Computed values

When MnTaZr (#74) is calculated with DFT (PBE), the N(E) within ~0.2 eV of EF is 0.796 states/eV per atom. We ran r2SCAN meta-GGA on hexagonal molybdenum phosphide and found that its N(E) within ~0.2 eV of EF is 0.380 states/eV per atom and its mean magnitude of the group velocity on the Fermi surface is 6.287 10⁵ m/s.